{"compound": "first TS of the aqueous In(OH)2(H2O)-AsH2 + H2SO4 reaction (In-As bond breaking, cluster model of InAs)", "system": "3 further explicit waters, etchant at 1 mol/L, its parts already together, a path on which the metal first binds the new group; at this point: In-O forms", "method": "ωB97M-V/SMD//B3LYP-D4", "remark": "the vibrations don't confirm a saddle", "intrinsic atomic orbital charge on the leaving As [e]": -0.13, "In-O Wiberg bond order (forming bond)": 0.19}